First-principles data

crystal & case & theory & remark & result \\
\hline
nitrogen substituting for oxygen near the interface of amorphous Al$_{2}$O$_{3}$ on amorphous InGaZn$_{4}$O$_{7}$ & 0.3 Å into the amorphous Al2O3 from interface 1, at a site bonded to 1 Al + 1 Ga + 2 Zn & HISS & one site in one model; not converged with the cell's size; the same calculation in HSE06 missed its lab check & (+1/-1) charge transition level above the VBM of amorphous InGaZn$_{4}$O$_{7}$ 1.67 eV \\
N on O's site with added H near the interface of amorphous HfO2 on amorphous InGaZn4O7 & 0.5 Å into the amorphous InGaZn4O7 from interface 1 & HISS & one site in one model; the passivant doesn't stay bonded at the defect; a nearby site is lower; a lower state of another sort isn't counted; includes a wider rearrangement of the stack; its depth differs with its charge; the same calculation in HSE06 missed its lab check & (+6/+4) charge transition level above the VBM of amorphous InGaZn$_{4}$O$_{7}$ 1.88 eV \\